{"compound": "baddeleyite (ZrO2)", "system": "H–H defect pair (H_i–H_i), charge -1, spin 1/2, about C1 symmetry, nucleus: Zr with 7 O at 2.04 to 2.31 Å, 4.01 Å from the atom with the most spin", "method": "DD-PBE0 on HSE06 geometries", "remark": "hardly checked against measurements for such a metal; this charge is never the stable one; much of the isotropic part may be the PAW potential's error; the isotropic part is numerically unsure by about 3 MHz; the orbital term is left out, and may be large; the isotropic part lacks core polarization", "⁹¹Zr Fermi contact term A_iso [MHz]": 5.52}